First-principles data

Pt8NiPd (P4/m), +0.8% biaxial strain in the (001) plane; CHGNet 0.3.0 (machine-learned potential); energy relative to the unstrained cell 0.571 meV/atom; mean in-plane stress, positive in tension 0.732 GPa